tetragonal MgTiAu4 (space group P4/mmm, No. 123)
functional: PET-OMAD-S (machine-learned potential)
bulk modulus K: 135 GPa

orthorhombic CaZn2AlSi (space group Imm2, No. 44)
functional: PET-OMat-S (machine-learned potential)
bulk modulus K: 64 GPa

TaNb4Se2S2 (space group C2/m)
functional: PBEsol
bulk modulus K: 137 GPa

tetragonal Pt8In (space group I4/mmm, No. 139)
functional: SevenNet-0 (machine-learned potential)
bulk modulus K: 231 GPa

Ir7Ga (space group Fm-3m)
functional: PBEsol
bulk modulus K: 350 GPa

TaMo3ReS10 (space group Cm)
functional: rVV10
bulk modulus K: 56 GPa

orthorhombic La4PtCu3 (space group Pmm2, No. 25)
functional: r2SCAN
bulk modulus K: 57 GPa

Mg3HgTe4 (space group P-43m)
functional: WC
bulk modulus K: 39 GPa

monoclinic Li2SrCaMg2Si2N6 (space group C2, No. 5)
functional: PBEsol
bulk modulus K: 105 GPa

orthorhombic Cs2PdTeSe (space group Pmc21, No. 26)
functional: PBEsol
bulk modulus K: 25 GPa

Hf4AgPd3Cu4 (space group I4mm)
functional: MACE-MPA-0 (machine-learned potential)
bulk modulus K: 138 GPa

orthorhombic TaW5Mo6 (space group Immm, No. 71)
functional: SevenNet-l3i5 (machine-learned potential)
bulk modulus K: 277 GPa

hexagonal Ni7Ge (space group P-6m2, No. 187)
functional: PET-OMat-S (machine-learned potential)
bulk modulus K: 190 GPa

tetragonal EuCoRuSi2 (space group I-4m2, No. 119)
functional: r2SCAN
bulk modulus K: 113 GPa

trigonal Ga4B2As5Sb (space group P3m1, No. 156)
functional: PBEsol
bulk modulus K: 78 GPa

tetragonal Nb2MoSi2 (space group P4/mbm, No. 127)
functional: PBEsol
bulk modulus K: 219 GPa

tetragonal Ag2TlInS4 (space group I-4, No. 82)
functional: PBEsol
bulk modulus K: 60 GPa

Li6Nb2O7 (space group P-1)
functional: MACE-MPA-0+D3(BJ) (machine-learned potential)
bulk modulus K: 112 GPa

monoclinic HfSn2S4Se2 (space group C2/m, No. 12)
functional: PET-OMat-S+D3(BJ) (machine-learned potential)
bulk modulus K: 38 GPa

SrTl2O2 (space group R-3m)
functional: rev-vdW-DF2
remark: doubtful: it relaxed to a cell whose proportions differ from the given one's by over 8%
bulk modulus K: 36 GPa

orthorhombic NiAu5Cu6 (space group Cmmm, No. 65)
functional: MACE-MPA-0 (machine-learned potential)
bulk modulus K: 137 GPa

tetragonal SrCo4Ge6 (space group I-42m, No. 121)
functional: SevenNet-0 (machine-learned potential)
bulk modulus K: 108 GPa

orthorhombic HgZn3Se4 (space group Pmn21, No. 31)
functional: PBEsol
bulk modulus K: 61 GPa

orthorhombic AsNF2 (space group Cmc21, No. 36)
functional: r2SCAN+D3(BJ)
bulk modulus K: 16 GPa